r2SCAN-D4/SMD//B3LYP-D4 with no outer waters gives [Au(H2O)4]³⁺ + C3H4N2 ⇌ [Au(C3H4N2)(H2O)3]³⁺ + H2O in water (ligand, in any protonation state: imidazole) (remark: the same calculation in ωB97M-V/SMD missed its lab check; the method's mean absolute error on like measurements is 8.8 log units) a decadic logarithm of the complexation constant at 25 °C of 20.8.